Calculated properties

| compound | space group | system | functional | remark | result |
|---|---|---|---|---|---|
| cesium aluminum bromide (Cs$_2$AlBr$_5$) | P4/mmm, tetragonal | - | hybrid DFT (HSE06) | - | computed direct gap E$_g$,dir 3.844 eV |
| cesium cobalt sulfide (CsCoS$_2$) | Immm, orthorhombic | uniaxial [001] strain of -3.6% | DFT (PBEsol) | without LO-TO splitting | highest-frequency Γ mode without LO–TO splitting 419 cm^-1 |
| magnesium cadmium arsenide (MgCd$_2$As$_2$) | P$\bar{3}$m1, trigonal | - | MACE-MPA-0 (machine-learned potential) | - | cell volume per atom 23.1 Å³/atom |
| In2GaAsPSb | Cm | +2.25% shear strain between [100] and [010] | PET-MAD-S 1.6 (machine-learned potential) | - | strain-induced change in total energy 0.912 meV atom⁻¹; stress in shear 0.486 GPa |
| YGa$_4$BN$_6$ | P3m1, trigonal | - | DFT (PBEsol) | - | cell volume per atom 11.4 Å³/atom |
| C4SiGe5 | Cm | - | DFT (r2SCAN) | - | mass density 5.400 g cm⁻³; mean distance to the closest neighbouring atom 1.849 Å; lattice parameter a 16.94 Å; b 3.348 Å; lattice parameter c 4.952 Å; β (conventional cell) 105.8 ° |
| Ti4Pt4PbSi3 | I-42m | - | PET-OMAD-S (machine-learned potential) | without LO-TO splitting | highest-frequency Γ mode without LO–TO splitting 361 cm^-1 |
| Ir-Cu-Ag-Al compound Ir$_2$CuAgAl$_4$ | C222, orthorhombic | - | DFT (PBEsol) | - | lowest optical phonon frequency at Γ (imaginary shown as negative) 83.81 cm^-1 |
| Rb$_2$Al$_2$SiGe | Amm2, orthorhombic | - | DFT (r2SCAN) | doubtful: two programs disagree under PBEsol | b 4.270 Å; lattice parameter c 7.391 Å |
| LuGeS | P4/nmm, tetragonal | - | DFT (r2SCAN) | - | cell volume per atom 19.7 Å³/atom |
| Cs2KRuH6 | Fm-3m | - | DFT (PBEsol) | - | electronic density of states near the Fermi level (within about 0.2 eV) 0.762 states/eV per atom; spin polarization P close to the Fermi level -100 %; isotropic shear modulus μ (Hill approximation) 13.27 GPa; Young's modulus (Voigt–Reuss–Hill average) 33.42 GPa; C$_{11}$ 37.85 GPa; C$_{12}$ 15.75 GPa |
| Mg-Ti-Ag compound Mg$_4$TiAg | P4/mmm, tetragonal | fixed Mg$_4$ScAg cell | AM05+SOC | - | electronic density of states near the Fermi level (within about 0.2 eV) 0.705 states/eV per atom |
| zirconium platinum antimonide (Zr$_6$PtSb$_2$) | P$\bar{6}$2m, hexagonal | +3.6% biaxial strain in (11$\bar{2}$0), no Poisson relaxation | r2SCAN+SOC | - | electronic density of states near the Fermi level (within about 0.2 eV) 0.700 states/eV per atom; strain-induced change in total energy 45.32 meV atom⁻¹; average in-plane stress (tensile positive) 8.473 GPa |
| KNa$_2$Au$_3$SbP | R3m, rhombohedral | - | MS2 | doubtful: it includes the strain energy of another functional's geometry | formation energy per atom -0.37 eV per atom |
| calcium manganese rhodium phosphide (CaMnRhP$_2$) | I$\bar{4}$m2, tetragonal | uniaxial [100] strain of -1% | hybrid DFT (HSE06) | without LO-TO splitting | highest-frequency Γ mode without LO–TO splitting 410 cm^-1 |
| RbAlBr$_5$Cl | P1, triclinic | - | DFT (r2SCAN) | - | formation energy per atom -1.39 eV per atom |